r2SCAN+rVV10 predicts that Cl-exchanged OH,H-co-terminated Ge(100)-(2×1) (one OH and one H per dimer, every OH on the same side of the row) with 1.6 OH per nm² converted to Cl (1.28 nm² slab cell) (remark: from a provisional projection) has a pre-modification mean ICOHP of the Ge-Ge back bonds that survive, at surface Ge that becomes bonded to 1 added Cl of -5.08 eV and an avg. ICOHP (Ge–Ge back bonds, intact), after modification, surface Ge bound to 1 added Cl of -5.01 eV.